Simulation summary

1. ZnCoY2 (No. 225), (110)-oriented surface, 4.8 Å thick film: LDA work function 3.1 eV
2. CuIr5Mg2B2 (No. 127), Zn substitutional on Ir (ZnIr) (4-fold site), 1 of 20 replaced: r²SCAN (remark: doubtful) substitution energy 0.9 eV
3. BiSb2As5Te6 (No. 6): r²SCAN computed band gap 0.0 eV
4. InPt4Sr (No. 216), Al substitutional on In (AlIn), 1 of 4 replaced: HSE (remark: doubtful: it includes the strain energy of another functional's geometry) substitution energy 0.3 eV
5. Pb6Se5 (No. 12): vdW-DF-cx density of states within about 0.4 eV of the Fermi level 0.214 states/eV per atom
6. Al2Cu3Ti5 (No. 156), neutral Al vacancy (VAl) (site 1 of 2), 40-atom supercell: GGA-PBEsol density of states within about 0.4 eV of the Fermi level 0.923 states/eV per atom
7. NbTiO4 (No. 8): r²SCAN lattice constant a 8.939 Å, lattice constant b 6.704 Å, lattice constant c 7.316 Å
8. AuPtTi, thin (001)-oriented layer, ~8 Å thick, indexed on the ordered crystal's axes, outermost Au replaced by Cu: BEEF-vdW work function 4.8 eV
9. Ti2Rh (I4/mmm), (110) surface, 10.7 Å film: HSE (remark: doubtful: it includes the strain energy of another functional's geometry) surface energy 2.4 J/m2
10. In2PdLa (No. 63), (001)-oriented surface, 7.5 Å thick film: mBEEF (remark: doubtful: it includes the strain energy of another functional's geometry) surface energy 1.1 J/m2
11. ThOPo (No. 129), nanosheet, 2 layers thick: r2SCAN+D3(BJ) hole mass (harmonic mean over directions) 0.252 m_e
12. In5CoHo (No. 123), Ni substitutional on Co (NiCo), 1 of 4 replaced: GGA-PBEsol (remark: doubtful) density of states within about 0.4 eV of the Fermi level 0.936 states/eV per atom